Calculated properties

[HSE06] InAl4As2Sb3 (space group Cm), +2% uniaxial strain along [010]: lattice constant a = 14.09 Å, lattice constant b = 4.359 Å, lattice constant c = 10.44 Å, density = 4.407 g/cm³, mean distance to the nearest neighbour = 2.573 Å, shortest distance from In to its first shell of neighbours = 2.778 Å
[SCAN+rVV10] Mg4IrPtIn2 (space group P-6m2): density of states within about 0.2 eV of the Fermi level = 0.480 states/eV per atom
[r²SCAN+rVV10] CaNiN (space group P42/mmc): resistivity times mean free path, ρλ (along c) = 329.6 10⁻¹⁶ Ω m²
[HSE06] AgSn2Te3 (space group Immm), +1% uniaxial strain along [010]: density of states within about 0.2 eV of the Fermi level = 0.339 states/eV per atom, energy relative to the unstrained cell = 0.620 meV/atom, uniaxial stress, positive in tension = 0.834 GPa
[MACE-MPA-0 (machine-learned potential)] ZnRh2Pt (space group I4/mmm): formation energy = -0.2 eV/atom
[PBEsol] ScCuCo2C (space group P4/mmm): lattice constant a = 3.781 Å, lattice constant c = 3.909 Å, density = 7.084 g/cm³, mean distance to the nearest neighbour = 2.060 Å, mean distance from Cu to its 2 nearest neighbours = 1.955 Å
[vdW-DF3-opt2] GeSiC (space group Imm2), +1.5% uniaxial strain along [100]: volume = 14 Å³/atom
[rigid-ion Morse (force field)] SrO (space group P63/mmc): lowest optical phonon at the zone centre (negative if imaginary) = 96.81 cm⁻¹